DFT results

Task: estimate the DFT-r2SCAN result for Hf4FeZn3 (P4/mmm) (spins ferromagnetic).
Answer: formation energy -0.22 eV per atom

Q: What does DFT-PBEsol give for silver zinc tin sulfide (P2)?
A: The formation energy is -0.28 eV per atom.

Q: What does DFT-PBEsol give for Zn<sub>4</sub>Ru<sub>2</sub>La<sub>3</sub> (C2/m)?
A: The formation energy is -0.25 eV per atom.

Q: What does PET-MAD-S 1.6 (machine-learned potential) give for TaIr2 (P6422)?
A: The formation energy is -0.48 eV per atom.

Task: estimate the PET-MAD-S 1.6 (machine-learned potential) result for Hg<sub>2</sub>Sn<sub>2</sub>S<sub>3</sub>Te (R3m).
Answer: formation energy -0.18 eV per atom

Q: What does r2SCAN+D3(BJ) give for AuAgS<sub>2</sub> (C2/m)?
A: The formation energy is -0.16 eV per atom.

Task: estimate the DFT-r2SCAN result for Al<sub>6</sub>In<sub>2</sub>N<sub>4</sub>Sb<sub>3</sub>As (Cm) (remark: doubtful: it includes the strain energy of another functional's geometry).
Answer: formation energy -0.45 eV per atom

Q: What does DFT-r2SCAN give for CoFe<sub>4</sub>V<sub>4</sub> (I4/mmm) (remark: doubtful)?
A: The formation energy is 0.07 eV per atom.

Task: estimate the DFT-PBEsol result for W5Mn3 (I4/mmm) (remark: doubtful).
Answer: formation energy 0.12 eV per atom

Task: estimate the PET-OMat-S (machine-learned potential) result for TiNb<sub>7</sub> (I4/mmm).
Answer: formation energy 0.01 eV per atom

Q: What does MS-PBEl give for Cd<sub>2</sub>ZrSb (I-4m2)?
A: The formation energy is -0.23 eV per atom.

Task: estimate the SCAN+rVV10 result for Rh<sub>2</sub>ScLuTe<sub>2</sub> (P-4m2).
Answer: formation energy -1.23 eV per atom

Task: estimate the DFT-PBEsol result for Nb<sub>2</sub>CaKO<sub>6</sub> (Cmmm).
Answer: formation energy -2.78 eV per atom

Q: What does BEEF-vdW give for Cu<sub>5</sub>Ti<sub>3</sub> (Cmmm) (remark: doubtful: it includes the strain energy of another functional's geometry)?
A: The formation energy is 0.03 eV per atom.

Task: estimate the optB88-vdW result for Rh<sub>4</sub>ScHf<sub>5</sub> (P4/mmm) (remark: doubtful: it includes the strain energy of another functional's geometry).
Answer: formation energy -0.68 eV per atom

Task: estimate the DFT-r2SCAN result for Ru<sub>2</sub>Sr<sub>3</sub>S<sub>7</sub> (I4/mmm).
Answer: formation energy -1.17 eV per atom

Q: What does vdW-DF-cx give for VPtSe2Te2 (P-3m1) (remark: doubtful: it includes the strain energy of another functional's geometry)?
A: The formation energy is -0.33 eV per atom.

Task: estimate the MACE-MPA-0 (machine-learned potential) result for Ni<sub>2</sub>PdLu<sub>3</sub> (P4/mmm).
Answer: formation energy -0.65 eV per atom

Task: estimate the DFT-PBEsol result for Hg<sub>6</sub>PbZnTe<sub>8</sub> (Pm).
Answer: formation energy -0.14 eV per atom

Task: estimate the DFT-HSE06 result for NaSbTe<sub>2</sub> (Amm2) (P1 ordered phase, 50% dissimilar pairs).
Answer: formation energy -0.49 eV per atom

Task: estimate the LAK result for Pt<sub>2</sub>SnHfS<sub>8</sub> (C2/m) (C2/m ordered phase, 33% dissimilar pairs) (remark: doubtful: it includes the strain energy of another functional's geometry).
Answer: formation energy -0.81 eV per atom

Task: estimate the DFT-r2SCAN result for RhSrO<sub>6</sub>Cl (P312) (remark: doubtful: two programs disagree under PBEsol).
Answer: formation energy -0.78 eV per atom

Q: What does r2SCAN+D3(BJ) give for W<sub>2</sub>NbS<sub>6</sub> (Cm)?
A: The formation energy is -1.08 eV per atom.

Task: estimate the DFT-PBEsol result for FeZrSb (P6<sub>3</sub>mc).
Answer: formation energy -0.49 eV per atom